Calculations on ordered Mg0.5Zn0.5Te (space group P3m1) (-0.8% (0001) biaxial strain) with PBEsol yield a lowest optical phonon frequency at Γ (imaginary shown as negative) of 37.02 cm-1.
With MACE-MPA-0 (machine-learned potential), we obtain for La3ScO6 (space group Cm) a lowest optical phonon frequency at Γ (imaginary shown as negative) of 67.79 cm-1.
Calculations on L12 Fe3Pt (space group Pm-3m) (-1% (001) biaxial strain) with EAM (force field) yield a lowest optical phonon frequency at Γ (imaginary shown as negative) of 141.9 cm-1.
Calculations on SnSiC2 (space group P63mc) with PBEsol yield a lowest optical phonon frequency at Γ (imaginary shown as negative) of 81.15 cm-1.
Calculations on wurtzite InN (space group P63mc) with r2SCAN yield a lowest optical phonon frequency at Γ (imaginary shown as negative) of 86.88 cm-1.
Calculations on CaZnO2 (space group P-4m2) (+0.75% (001) biaxial strain) with rigid-ion Morse (force field) (remark: doubtful: it relaxed to a cell whose proportions differ from the given one's by over 8%) yield a lowest optical phonon frequency at Γ (imaginary shown as negative) of 159.5 cm-1.
Calculations on cubic CsGeI3 (space group Pm-3m) with r2SCAN yield a lowest optical phonon frequency at Γ (imaginary shown as negative) of -93.00 cm-1.
With MACE-MPA-0 (machine-learned potential), we obtain for FeCoMn2 (space group Fm-3m) a lowest optical phonon frequency at Γ (imaginary shown as negative) of 207.2 cm-1.
Calculations on CrCo3 (space group R-3m) with MEAM (force field) yield a lowest optical phonon frequency at Γ (imaginary shown as negative) of 63.59 cm-1.
With PBE, we obtain for Na2MgC2O6 (space group R-3) (under 5 GPa) a lowest optical phonon frequency at Γ (imaginary shown as negative) of 115.8 cm-1, a relative permittivity εr (electronic contribution, averaged over directions) of 2.516, a mean long-wavelength refractive index of 1.586 and a double refraction (ne − no) of -0.166. When Na2MgC2O6 (eitelite, R-3) at ambient pressure is measured, the refractive index is 1.45 (at 589 nm, along c).
With PET-OMAD-S (machine-learned potential), we obtain for Mo6TiPt (space group Pm-3) a lowest optical phonon frequency at Γ (imaginary shown as negative) of 102.0 cm-1.
With MACE-MPA-0+D3(BJ) (machine-learned potential), we obtain for NaBa4Sb3O (space group I4/mcm) a lowest optical phonon frequency at Γ (imaginary shown as negative) of 30.10 cm-1.